Simulation summary

crystal, case, method, remark, ²⁷Al C_Q [MHz], Voronoi atomic spin population ρ [electrons]
alpha-Al2O3, "complex formed by a carbon-for-aluminum substitution and a magnesium-for-aluminum substitution, charge +3, spin 3/2, about C1 symmetry, nucleus: Al with 6 O at 1.83 to 2.02 Å, 2.02 Å from the atom with the most spin", DD-PBE0 on HSE06 geometries, the ground state is unsure, 7.34, -0.015
wurtzite AlN, "complex formed by a magnesium-for-aluminum substitution and a scandium-for-aluminum substitution, charge 0, spin 1/2, about Cs symmetry, nucleus: Al with 4 N at 1.87 to 1.91 Å, 1.91 Å from the atom with the most spin, mean of 2 alike", PBEsol on HSE06 geometries, -, 4.59, 0.000